Simulation summary

MnSi₂W₅ in P4̄m2 by RPA@PBEsol (remark: doubtful: it includes the strain energy of another functional's geometry) => energy of mixing from Mn3Si and W3Si in the Pm-3n structure 27.85 meV/atom